Ti0.7Al0.3O1.35N0.34/Si by dielectric-dependent PBE0 (remark: a learned potential made the glass; this method failed its lab check) => theoretical insulator gap 3.796 eV